At the LAK on r2SCAN+rVV10 geometries level, F-substituted 2H-MoSe2 (P63/mmc, 6.25% of the Se sublattice, 2.0×10²¹ dopants/cm³) (bulk layered crystal, periodic neutral dopants, undoped r2SCAN+rVV10 lattice, site symmetry m, no SOC) (remark: not checked against measurements; another form is close in energy, and other methods may prefer it) shows a F character at the bottom of the conduction band of 2.0 % and an energy of the minority-spin conduction band edge relative to the majority-spin edge of 0.019 eV.